According to RPBE, substitutional Cd (CdNi) in Ni (remark: this method missed its lab check) has a change in defect formation energy at -1.5% volumetric strain under hydrostatic deformation of 151 meV, a change in defect formation energy at +1.5% volumetric strain under hydrostatic deformation of -145 meV, an E_f(ε) − E_f(0) for biaxial strain ε = -2% in the (111) plane of 296 meV, an E_f(ε) − E_f(0) for biaxial strain ε = +2% in the (111) plane of -269 meV, a ΔE_f at -1% strain under uniaxial stress along [100] of 28 meV and a ΔE_f at +1% strain under uniaxial stress along [100] of -28 meV.

According to HSE06 hybrid DFT, an oxygen divacancy (VO–VO) in alpha-quartz SiO2 (No. 154) (charge-state-specific ground-state geometry) (remark: not checked against measurements) has a ΔE_f (q = 0) at a hydrostatic volume change ΔV/V_0 = -1.5% of -82 meV, a ΔE_f (q = 0) at a hydrostatic volume change ΔV/V_0 = +1.5% of 91 meV, a change in defect formation energy at -2% biaxial strain in the (001) plane for charge state 0 of -177 meV, a change in defect formation energy at +2% biaxial strain in the (001) plane for charge state 0 of 240 meV, a formation energy at -1% strain under [100] uniaxial stress relative to the unstrained crystal, charge state 0, energetically most favourable orientation of -68 meV and a formation energy at +1% strain under [100] uniaxial stress relative to the unstrained crystal, charge state 0, energetically most favourable orientation of 9 meV.

According to HSE06 hybrid DFT, the F-P pair (F_i–P_Si) in 4H-SiC (No. 186) (charge-state-specific ground-state geometry) (remark: not checked against measurements) has a ΔE_f (q = 0) at a hydrostatic volume change ΔV/V_0 = -1.5% of 133 meV, a ΔE_f (q = 0) at a hydrostatic volume change ΔV/V_0 = +1.5% of -128 meV, a change in defect formation energy at -2% biaxial strain in the (001) plane for charge state 0 of 288 meV, a change in defect formation energy at +2% biaxial strain in the (001) plane for charge state 0 of -289 meV, a formation energy at -1% strain under [100] uniaxial stress relative to the unstrained crystal, charge state 0, energetically most favourable orientation of 46 meV and a formation energy at +1% strain under [100] uniaxial stress relative to the unstrained crystal, charge state 0, energetically most favourable orientation of -61 meV.

At the DFT (PBEsol) level, S substituting for Si (SSi) in fluorite-type NiSi2 (remark: not checked against measurements) shows a change in defect formation energy at -1.5% volumetric strain under hydrostatic deformation of 42 meV, a change in defect formation energy at +1.5% volumetric strain under hydrostatic deformation of -41 meV, an E_f(ε) − E_f(0) for biaxial strain ε = -2% in the (001) plane of 49 meV, an E_f(ε) − E_f(0) for biaxial strain ε = +2% in the (001) plane of -36 meV, a ΔE_f at -1% strain under uniaxial stress along [100] of 6 meV and a ΔE_f at +1% strain under uniaxial stress along [100] of -3 meV.

According to HSE06 hybrid DFT, the vacancy-Li pair (VZn–LiZn) in ZnO (charge-state-specific ground-state geometry) (remark: not checked against measurements) has a change in defect formation energy at -1.5% volumetric strain under hydrostatic deformation, charge state -2, Fermi level at the VBM of -11 meV, a change in defect formation energy at +1.5% volumetric strain under hydrostatic deformation, charge state -2, Fermi level at the VBM of -15 meV, a strain-induced shift in formation energy under -2% in-plane biaxial strain on (001), q = -2, E_F = E_VBM of -70 meV, a strain-induced shift in formation energy under +2% in-plane biaxial strain on (001), q = -2, E_F = E_VBM of -58 meV, an E_form(ε = -1%) − E_form(ε = 0), uniaxial σ ∥ [100], q = -2, E_F = E_V, lowest-energy orientation of -44 meV and an E_form(ε = +1%) − E_form(ε = 0), uniaxial σ ∥ [100], q = -2, E_F = E_V, lowest-energy orientation of -38 meV.

According to HSE06 hybrid DFT, the F-Al pair (FO–AlZr) in monoclinic ZrO2 (charge-state-specific ground-state geometry) (remark: not checked against measurements) has a ΔE_f (q = 0) at a hydrostatic volume change ΔV/V_0 = -1.5% of -59 meV, a ΔE_f (q = 0) at a hydrostatic volume change ΔV/V_0 = +1.5% of 53 meV, a change in defect formation energy at -2% biaxial strain in the (001) plane for charge state 0 of -344 meV, a change in defect formation energy at +2% biaxial strain in the (001) plane for charge state 0 of 188 meV, a change in defect formation energy at -1% strain under uniaxial stress along [100], charge state 0 of -18 meV and a change in defect formation energy at +1% strain under uniaxial stress along [100], charge state 0 of 20 meV.

At the HSE06 hybrid DFT level, the F-As pair (F_i–As_Si) in Si (charge-state-specific ground-state geometry) shows a ΔE_f (q = 0) at a hydrostatic volume change ΔV/V_0 = -1.5% of 89 meV, a ΔE_f (q = 0) at a hydrostatic volume change ΔV/V_0 = +1.5% of -87 meV, a formation energy shift for q = 0 under -2% in-plane biaxial strain on (001), energetically preferred orientation of 149 meV, a formation energy shift for q = 0 under +2% in-plane biaxial strain on (001), energetically preferred orientation of -146 meV, a formation energy at -1% strain under [110] uniaxial stress relative to the unstrained crystal, charge state 0, energetically most favourable orientation of 32 meV and a formation energy at +1% strain under [110] uniaxial stress relative to the unstrained crystal, charge state 0, energetically most favourable orientation of -37 meV.

According to HSE06 hybrid DFT, the F-Al pair (FO–AlHf) in ordered Hf0.5Zr0.5O2 (No. 7) (ordered alloy, lowest-energy configuration for each charge state) (remark: not checked against measurements) has a change in defect formation energy at -1.5% volumetric strain under hydrostatic deformation, charge state -2, Fermi level at the VBM of 60 meV, a change in defect formation energy at +1.5% volumetric strain under hydrostatic deformation, charge state -2, Fermi level at the VBM of -70 meV, a strain-induced shift in formation energy under -2% in-plane biaxial strain on (001), q = -2, E_F = E_VBM of -166 meV, a strain-induced shift in formation energy under +2% in-plane biaxial strain on (001), q = -2, E_F = E_VBM of -76 meV, a formation energy relative to the unstrained crystal at -1% strain under [100] uniaxial stress, charge -2, Fermi energy at the valence band edge of -30 meV and a formation energy relative to the unstrained crystal at +1% strain under [100] uniaxial stress, charge -2, Fermi energy at the valence band edge of 7 meV.

According to HSE06 hybrid DFT, C on N's site in BN (F-43m) (in its lowest form at each charge) (remark: not checked against measurements) has a change in defect formation energy at -1.5% volumetric strain under hydrostatic deformation, charge state +1, Fermi level at the VBM of 124 meV, a change in defect formation energy at +1.5% volumetric strain under hydrostatic deformation, charge state +1, Fermi level at the VBM of -125 meV, a formation energy shift for q = +1 at E_F = E_V under -2% in-plane biaxial strain on (001), energetically preferred orientation of 303 meV, a formation energy shift for q = +1 at E_F = E_V under +2% in-plane biaxial strain on (001), energetically preferred orientation of -115 meV, an E_form(ε = -1%) − E_form(ε = 0), uniaxial σ ∥ [110], q = +1, E_F = E_V, lowest-energy orientation of 122 meV and an E_form(ε = +1%) − E_form(ε = 0), uniaxial σ ∥ [110], q = +1, E_F = E_V, lowest-energy orientation of -16 meV.

According to HSE06 hybrid DFT, Cd substituting for Al (CdAl) in AlN (charge-state-specific ground-state geometry) (remark: not checked against measurements) has a ΔE_f (q = 0) at a hydrostatic volume change ΔV/V_0 = -1.5% of 200 meV, a ΔE_f (q = 0) at a hydrostatic volume change ΔV/V_0 = +1.5% of -196 meV, a change in defect formation energy at -2% biaxial strain in the (001) plane for charge state 0 of 491 meV, a change in defect formation energy at +2% biaxial strain in the (001) plane for charge state 0 of -489 meV, a formation energy at -1% strain under [100] uniaxial stress relative to the unstrained crystal, charge state 0, energetically most favourable orientation of 86 meV and a formation energy at +1% strain under [100] uniaxial stress relative to the unstrained crystal, charge state 0, energetically most favourable orientation of -89 meV.

At the HSE06 hybrid DFT level, the H-B pair (H_i–B_Mg) in MgO (charge-state-specific ground-state geometry) (remark: not checked against measurements) shows a ΔE_f (q = 0) at a hydrostatic volume change ΔV/V_0 = -1.5% of 69 meV, a ΔE_f (q = 0) at a hydrostatic volume change ΔV/V_0 = +1.5% of -72 meV, a formation energy shift for q = 0 under -2% in-plane biaxial strain on (001), energetically preferred orientation of 104 meV, a formation energy shift for q = 0 under +2% in-plane biaxial strain on (001), energetically preferred orientation of -150 meV, a formation energy at -1% strain under [110] uniaxial stress relative to the unstrained crystal, charge state 0, energetically most favourable orientation of -10 meV and a formation energy at +1% strain under [110] uniaxial stress relative to the unstrained crystal, charge state 0, energetically most favourable orientation of -68 meV.

According to HSE06 hybrid DFT, Zn on Si's site in Si2N2O (Cmc21) (in its lowest form at each charge) (remark: the supercell may bias an open shell's anisotropy; not checked against measurements) has a change in defect formation energy at -1.5% volumetric strain under hydrostatic deformation, charge state -1, Fermi level at the VBM of 148 meV, a change in defect formation energy at +1.5% volumetric strain under hydrostatic deformation, charge state -1, Fermi level at the VBM of -160 meV, a strain-induced shift in formation energy under -2% in-plane biaxial strain on (001), q = -1, E_F = E_VBM of 286 meV, a strain-induced shift in formation energy under +2% in-plane biaxial strain on (001), q = -1, E_F = E_VBM of -405 meV, a formation energy relative to the unstrained crystal at -1% strain under [100] uniaxial stress, charge -1, Fermi energy at the valence band edge of 95 meV and a formation energy relative to the unstrained crystal at +1% strain under [100] uniaxial stress, charge -1, Fermi energy at the valence band edge of -111 meV.

At the HSE06 hybrid DFT level, the H-As pair (H_i–As_N) in GaN (charge-state-specific ground-state geometry) (remark: not checked against measurements) shows a change in defect formation energy at -1.5% volumetric strain under hydrostatic deformation, charge state +1, Fermi level at the VBM of 416 meV, a change in defect formation energy at +1.5% volumetric strain under hydrostatic deformation, charge state +1, Fermi level at the VBM of -413 meV, a strain-induced shift in formation energy under -2% in-plane biaxial strain on (001), q = +1, E_F = E_VBM of 1034 meV, a strain-induced shift in formation energy under +2% in-plane biaxial strain on (001), q = +1, E_F = E_VBM of -920 meV, an E_form(ε = -1%) − E_form(ε = 0), uniaxial σ ∥ [100], q = +1, E_F = E_V, lowest-energy orientation of 187 meV and an E_form(ε = +1%) − E_form(ε = 0), uniaxial σ ∥ [100], q = +1, E_F = E_V, lowest-energy orientation of -164 meV.

At the HSE06 hybrid DFT level, the vacancy-F pair (VO–FO) in β-Ga2O3 (No. 12) (charge-state-specific ground-state geometry) (remark: not checked against measurements) shows a change in defect formation energy at -1.5% volumetric strain under hydrostatic deformation, charge state +1, Fermi level at the VBM of -34 meV, a change in defect formation energy at +1.5% volumetric strain under hydrostatic deformation, charge state +1, Fermi level at the VBM of 22 meV, a strain-induced shift in formation energy under -2% in-plane biaxial strain on (001), q = +1, E_F = E_VBM of -197 meV, a strain-induced shift in formation energy under +2% in-plane biaxial strain on (001), q = +1, E_F = E_VBM of 242 meV, a formation energy relative to the unstrained crystal at -1% strain under [100] uniaxial stress, charge +1, Fermi energy at the valence band edge of 31 meV and a formation energy relative to the unstrained crystal at +1% strain under [100] uniaxial stress, charge +1, Fermi energy at the valence band edge of -37 meV.

According to HSE06 hybrid DFT, the H-Ge pair (H_i–Ge_Si) in β-Si3N4 (charge-state-specific ground-state geometry) (remark: not checked against measurements) has a change in defect formation energy at -1.5% volumetric strain under hydrostatic deformation, charge state -1, Fermi level at the VBM of 134 meV, a change in defect formation energy at +1.5% volumetric strain under hydrostatic deformation, charge state -1, Fermi level at the VBM of -147 meV, a strain-induced shift in formation energy under -2% in-plane biaxial strain on (001), q = -1, E_F = E_VBM of 422 meV, a strain-induced shift in formation energy under +2% in-plane biaxial strain on (001), q = -1, E_F = E_VBM of -522 meV, an E_form(ε = -1%) − E_form(ε = 0), uniaxial σ ∥ [100], q = -1, E_F = E_V, lowest-energy orientation of -12 meV and an E_form(ε = +1%) − E_form(ε = 0), uniaxial σ ∥ [100], q = -1, E_F = E_V, lowest-energy orientation of -150 meV.

At the HSE06 hybrid DFT level, the H-C pair (H_i–C_O) in ferroelectric orthorhombic HfO2 (charge-state-specific ground-state geometry) (remark: not checked against measurements) shows a change in defect formation energy at -1.5% volumetric strain under hydrostatic deformation, charge state -1, Fermi level at the VBM of 155 meV, a change in defect formation energy at +1.5% volumetric strain under hydrostatic deformation, charge state -1, Fermi level at the VBM of -144 meV, a strain-induced shift in formation energy under -2% in-plane biaxial strain on (001), q = -1, E_F = E_VBM of 199 meV, a strain-induced shift in formation energy under +2% in-plane biaxial strain on (001), q = -1, E_F = E_VBM of -191 meV, a formation energy relative to the unstrained crystal at -1% strain under [100] uniaxial stress, charge -1, Fermi energy at the valence band edge of 26 meV and a formation energy relative to the unstrained crystal at +1% strain under [100] uniaxial stress, charge -1, Fermi energy at the valence band edge of -24 meV.

At the DFT (PBEsol) level, Re on Mo's site in α-MoSi2 (I4/mmm) (remark: not checked against measurements) shows a change in defect formation energy at -1.5% volumetric strain under hydrostatic deformation of -29 meV, a change in defect formation energy at +1.5% volumetric strain under hydrostatic deformation of 29 meV, an E_f(ε) − E_f(0) for biaxial strain ε = -2% in the (001) plane of 7 meV, an E_f(ε) − E_f(0) for biaxial strain ε = +2% in the (001) plane of -6 meV, a ΔE_f at -1% strain under uniaxial stress along [100] of -2 meV and a ΔE_f at +1% strain under uniaxial stress along [100] of -4 meV.

At the DFT (PBEsol) level, Sn substituting for Co (SnCo) in FeSi-type CoSi (remark: not checked against measurements) shows a change in defect formation energy at -1.5% volumetric strain under hydrostatic deformation of 346 meV, a change in defect formation energy at +1.5% volumetric strain under hydrostatic deformation of -334 meV, an E_f(ε) − E_f(0) for biaxial strain ε = -2% in the (001) plane of 566 meV, an E_f(ε) − E_f(0) for biaxial strain ε = +2% in the (001) plane of -534 meV, a ΔE_f at -1% strain under uniaxial stress along [100] of 100 meV and a ΔE_f at +1% strain under uniaxial stress along [100] of -98 meV.

At the DFT (PBEsol) level, Mo on W's site in W (Im-3m) (remark: this method missed its lab check) shows a change in defect formation energy at -1.5% volumetric strain under hydrostatic deformation of -11 meV, a change in defect formation energy at +1.5% volumetric strain under hydrostatic deformation of 10 meV, an E_f(ε) − E_f(0) for biaxial strain ε = -2% in the (110) plane of -23 meV, an E_f(ε) − E_f(0) for biaxial strain ε = +2% in the (110) plane of 10 meV, a ΔE_f at -1% strain under uniaxial stress along [100] of -3 meV and a ΔE_f at +1% strain under uniaxial stress along [100] of 3 meV.

According to DFT (PBEsol), Sc substituting for Ti (ScTi) in C54 TiSi2 (No. 70) (remark: not checked against measurements) has a change in defect formation energy at -1.5% volumetric strain under hydrostatic deformation of 89 meV, a change in defect formation energy at +1.5% volumetric strain under hydrostatic deformation of -88 meV, an E_f(ε) − E_f(0) for biaxial strain ε = -2% in the (001) plane of 180 meV, an E_f(ε) − E_f(0) for biaxial strain ε = +2% in the (001) plane of -164 meV, a ΔE_f at -1% strain under uniaxial stress along [100] of 38 meV and a ΔE_f at +1% strain under uniaxial stress along [100] of -37 meV.

At the HSE06 hybrid DFT level, the vacancy-Li pair (VIn–LiZn) in ZnGaInO4 (No. 10) (ordered-cation model, ground-state structure for each q) (remark: the pair may not be bound; the supercell may bias an open shell's anisotropy; not checked against measurements) shows a change in defect formation energy at -1.5% volumetric strain under hydrostatic deformation, charge state -3, Fermi level at the VBM of -25 meV, a change in defect formation energy at +1.5% volumetric strain under hydrostatic deformation, charge state -3, Fermi level at the VBM of 3 meV, a strain-induced shift in formation energy under -2% in-plane biaxial strain on (001), q = -3, E_F = E_VBM of 59 meV, a strain-induced shift in formation energy under +2% in-plane biaxial strain on (001), q = -3, E_F = E_VBM of -240 meV, a formation energy relative to the unstrained crystal at -1% strain under [100] uniaxial stress, charge -3, Fermi energy at the valence band edge of 1 meV and a formation energy relative to the unstrained crystal at +1% strain under [100] uniaxial stress, charge -3, Fermi energy at the valence band edge of -16 meV.

At the HSE06 hybrid DFT level, a vacancy of O next to a vacancy of O in rhombohedral LaAlO3 (R-3c) (in its lowest form at each charge) (remark: rough, as the host's stress is far from linear; the supercell may bias an open shell's anisotropy; not checked against measurements) shows a change in defect formation energy at -1.5% volumetric strain under hydrostatic deformation, charge state +1, Fermi level at the VBM of -28 meV, a change in defect formation energy at +1.5% volumetric strain under hydrostatic deformation, charge state +1, Fermi level at the VBM of 15 meV, a strain-induced shift in formation energy under +2% in-plane biaxial strain on (001), q = +1, E_F = E_VBM of 72 meV, an E_form(ε = -1%) − E_form(ε = 0), uniaxial σ ∥ [100], q = +1, E_F = E_V, lowest-energy orientation of 63 meV and an E_form(ε = +1%) − E_form(ε = 0), uniaxial σ ∥ [100], q = +1, E_F = E_V, lowest-energy orientation of 36 meV.

According to HSE06 hybrid DFT, Rh on C's site in C (Fd-3m) (in its lowest form at each charge) has a ΔE_f (q = 0) at a hydrostatic volume change ΔV/V_0 = -1.5% of 534 meV, a ΔE_f (q = 0) at a hydrostatic volume change ΔV/V_0 = +1.5% of -520 meV, a formation energy shift for q = 0 under -2% in-plane biaxial strain on (001), energetically preferred orientation of 1208 meV, a formation energy shift for q = 0 under +2% in-plane biaxial strain on (001), energetically preferred orientation of -1300 meV, a formation energy at -1% strain under [110] uniaxial stress relative to the unstrained crystal, charge state 0, energetically most favourable orientation of 263 meV and a formation energy at +1% strain under [110] uniaxial stress relative to the unstrained crystal, charge state 0, energetically most favourable orientation of -380 meV.

According to HSE06 hybrid DFT, a Ru interstitial (Ru_i) in α-Al2O3 (charge-state-specific ground-state geometry) (remark: not checked against measurements) has a change in defect formation energy at -1.5% volumetric strain under hydrostatic deformation, charge state +2, Fermi level at the VBM of 380 meV, a change in defect formation energy at +1.5% volumetric strain under hydrostatic deformation, charge state +2, Fermi level at the VBM of -367 meV, a strain-induced shift in formation energy under -2% in-plane biaxial strain on (001), q = +2, E_F = E_VBM of 711 meV, a strain-induced shift in formation energy under +2% in-plane biaxial strain on (001), q = +2, E_F = E_VBM of -262 meV, an E_form(ε = -1%) − E_form(ε = 0), uniaxial σ ∥ [100], q = +2, E_F = E_V, lowest-energy orientation of 125 meV and an E_form(ε = +1%) − E_form(ε = 0), uniaxial σ ∥ [100], q = +2, E_F = E_V, lowest-energy orientation of -48 meV.

According to HSE06 hybrid DFT, Y substituting for Ge (YGe) in α-quartz GeO2 (charge-state-specific ground-state geometry) (remark: not checked against measurements) has a change in defect formation energy at -1.5% volumetric strain under hydrostatic deformation, charge state -1, Fermi level at the VBM of 91 meV, a change in defect formation energy at +1.5% volumetric strain under hydrostatic deformation, charge state -1, Fermi level at the VBM of -96 meV, a strain-induced shift in formation energy under -2% in-plane biaxial strain on (001), q = -1, E_F = E_VBM of 156 meV, a strain-induced shift in formation energy under +2% in-plane biaxial strain on (001), q = -1, E_F = E_VBM of -217 meV, an E_form(ε = -1%) − E_form(ε = 0), uniaxial σ ∥ [100], q = -1, E_F = E_V, lowest-energy orientation of -10 meV and an E_form(ε = +1%) − E_form(ε = 0), uniaxial σ ∥ [100], q = -1, E_F = E_V, lowest-energy orientation of -66 meV.

According to HSE06 hybrid DFT, the H-C pair (H_i–C_As) in AlAs (charge-state-specific ground-state geometry) (remark: not checked against measurements) has a change in defect formation energy at -1.5% volumetric strain under hydrostatic deformation, charge state -2, Fermi level at the VBM of -185 meV, a change in defect formation energy at +1.5% volumetric strain under hydrostatic deformation, charge state -2, Fermi level at the VBM of 176 meV, a formation energy shift for q = -2 at E_F = E_V under -2% in-plane biaxial strain on (001), energetically preferred orientation of -422 meV, a formation energy shift for q = -2 at E_F = E_V under +2% in-plane biaxial strain on (001), energetically preferred orientation of -37 meV, an E_form(ε = -1%) − E_form(ε = 0), uniaxial σ ∥ [110], q = -2, E_F = E_V, lowest-energy orientation of -189 meV and an E_form(ε = +1%) − E_form(ε = 0), uniaxial σ ∥ [110], q = -2, E_F = E_V, lowest-energy orientation of -12 meV.

At the HSE06 hybrid DFT level, the H-H pair (H_i–H_i) in cubic Y2O3 (No. 206) (charge-state-specific ground-state geometry) (remark: the pair may not be bound; not checked against measurements) shows a change in defect formation energy at -1.5% volumetric strain under hydrostatic deformation, charge state +2, Fermi level at the VBM of 82 meV, a change in defect formation energy at +1.5% volumetric strain under hydrostatic deformation, charge state +2, Fermi level at the VBM of -85 meV, a formation energy shift for q = +2 at E_F = E_V under -2% in-plane biaxial strain on (001), energetically preferred orientation of 122 meV, a formation energy shift for q = +2 at E_F = E_V under +2% in-plane biaxial strain on (001), energetically preferred orientation of -92 meV, an E_form(ε = -1%) − E_form(ε = 0), uniaxial σ ∥ [110], q = +2, E_F = E_V, lowest-energy orientation of 20 meV and an E_form(ε = +1%) − E_form(ε = 0), uniaxial σ ∥ [110], q = +2, E_F = E_V, lowest-energy orientation of -44 meV.

At the HSE06 hybrid DFT level, Cr on Ge's site in diamond-cubic Ge (Fd-3m) (in its lowest form at each charge) (remark: a doubtful electronic state) shows a change in defect formation energy at -1.5% volumetric strain under hydrostatic deformation, charge state -2, Fermi level at the VBM of 54 meV.

At the HSE06 hybrid DFT level, the H-H pair (H_i–H_i) in hexagonal La2O3 (No. 164) (charge-state-specific ground-state geometry) (remark: not checked against measurements) shows a change in defect formation energy at -1.5% volumetric strain under hydrostatic deformation, charge state +2, Fermi level at the VBM of 199 meV, a change in defect formation energy at +1.5% volumetric strain under hydrostatic deformation, charge state +2, Fermi level at the VBM of -199 meV, a strain-induced shift in formation energy under -2% in-plane biaxial strain on (001), q = +2, E_F = E_VBM of 246 meV, a strain-induced shift in formation energy under +2% in-plane biaxial strain on (001), q = +2, E_F = E_VBM of -52 meV, an E_form(ε = -1%) − E_form(ε = 0), uniaxial σ ∥ [100], q = +2, E_F = E_V, lowest-energy orientation of 70 meV and an E_form(ε = +1%) − E_form(ε = 0), uniaxial σ ∥ [100], q = +2, E_F = E_V, lowest-energy orientation of 8 meV.

According to DFT (PBEsol), substitutional Rh (RhAl) in Al (remark: this method missed its lab check) has a change in defect formation energy at -1.5% volumetric strain under hydrostatic deformation of -71 meV, a change in defect formation energy at +1.5% volumetric strain under hydrostatic deformation of 73 meV, an E_f(ε) − E_f(0) for biaxial strain ε = -2% in the (111) plane of -82 meV, an E_f(ε) − E_f(0) for biaxial strain ε = +2% in the (111) plane of 112 meV, a ΔE_f at -1% strain under uniaxial stress along [100] of -9 meV and a ΔE_f at +1% strain under uniaxial stress along [100] of 22 meV.

At the RPBE level, Rh on Co's site in Co (Fm-3m) (remark: this method missed its lab check) shows a change in defect formation energy at -1.5% volumetric strain under hydrostatic deformation of 77 meV, a change in defect formation energy at +1.5% volumetric strain under hydrostatic deformation of -72 meV, an E_f(ε) − E_f(0) for biaxial strain ε = -2% in the (111) plane of 162 meV, an E_f(ε) − E_f(0) for biaxial strain ε = +2% in the (111) plane of -132 meV, a ΔE_f at -1% strain under uniaxial stress along [100] of 14 meV and a ΔE_f at +1% strain under uniaxial stress along [100] of -13 meV.

According to DFT (PBEsol), Ge substituting for Ti (GeTi) in rock-salt TiC (No. 225) (remark: not checked against measurements) has a change in defect formation energy at -1.5% volumetric strain under hydrostatic deformation of 20 meV, a change in defect formation energy at +1.5% volumetric strain under hydrostatic deformation of -21 meV, an E_f(ε) − E_f(0) for biaxial strain ε = -2% in the (001) plane of 10 meV, an E_f(ε) − E_f(0) for biaxial strain ε = +2% in the (001) plane of -88 meV, a ΔE_f at -1% strain under uniaxial stress along [100] of 2 meV and a ΔE_f at +1% strain under uniaxial stress along [100] of -14 meV.